Calculated properties

Task: estimate the PBE result for a (11-20) slab of niccolite (nickel arsenide) (3.6 Å film).
Answer: calculated bandgap 0.00 eV
When bulk NiAs (niccolite, P63/mmc) is measured, the band gap is 0 eV (metallic, no gap).